DFT results

formula, space group, case, method, QE at 266 nm [%]
ZrSnO3, R-3, "wavelength: 266, thickness: 1000, diameter: 30, bias: 2, gap: HSE06, bands: semilocal", "a photodiode's simulation (drift-diffusion, with HSE06's gap and AMSET on r2SCAN's bands)", 100